Computed values

amorphous ternary oxide containing indium and zinc in a mole ratio of 2 to 1, In atom (bonded to 6 O; 3.71 Å from the defect) at an O vacancy holding one H (charge -1; as H on metal; the missing O was bonded to 2 In and 1 Zn; nearest metals In at 1.4 Å, In at 2.0 Å, Zn at 3.1 Å, Zn at 3.2 Å and In at 3.7 Å)
functional: LAK on r²SCAN geometries
remark: such values missed their lab check, which had only other elements; a learned potential made the glass; metals trap two of the electrons, and in HSE06 such forms are almost never as stable as charge +1; includes a lasting rearrangement of the glass
quadrupole coupling constant C_Q of ¹¹⁵In: 202 MHz

amorphous ternary oxide containing indium and gallium in a mole ratio of 2 to 1, In atom (bonded to 6 O at 2.08 to 2.36 Å) (the lower in coupling of 2 such), pristine structure from quench run 4
functional: LAK on r²SCAN geometries
remark: such values missed their lab check, which had only other elements; a learned potential made the glass
quadrupole coupling constant C_Q of ¹¹⁵In: -163 MHz